DFT results

HISS gives Al3Cr (I4/mmm) a magnetic moment per atom of 0.00 μ_B/atom.
OFR2 gives Ni2FeMgC (P4/mmm) a magnetic moment per atom of 0.34 μ_B/atom.
DFT (r2SCAN) predicts that Ti4S3O3 (C2) has a magnetic moment per atom of 0.20 μ_B/atom.
PBEsol+U gives FeCrF6 (R-3) (remark: not the ground state) a magnetic moment per atom of 1.00 μ_B/atom.
r²SCAN-L gives CuGeF6 (P-1) a magnetic moment per atom of 0.12 μ_B/atom.
DFT-PBEsol predicts that thortveitite-type cobalt pyroarsenate (P = 15 GPa) has a magnetic moment per atom of 0.55 μ_B/atom.
PBEsol+SOC predicts that Al2Rh3Fe (P4/mmm) has a magnetic moment per atom of 0.68 μ_B/atom.
DFT (r2SCAN) gives cubic iron(II,III) oxide (P = 10 GPa) (remark: doubtful: the run may have ended in a false, metastable or unconverged electronic or spin state) a magnetic moment per atom of 2.00 μ_B/atom. As measured, Fe3O4 (cubic, Fd-3m) at ambient pressure has a saturation moment per atom of 0.571 μB (low temperature).
SCAN+rVV10 gives nickel oxide (R-3m) a magnetic moment per atom of 0.00 μ_B/atom.
TASK gives BaFeSeO6 (P312) a magnetic moment per atom of 0.22 μ_B/atom.
SCAN+rVV10 gives Ni2Co2Ru (R-3m) ((0001) biaxial strain, ε = +1.6%) a magnetic moment per atom of 0.99 μ_B/atom.
SCAN predicts that NiAlP (P6_3/mmc) (constrained to the MgNiP lattice) has a magnetic moment per atom of 0.00 μ_B/atom.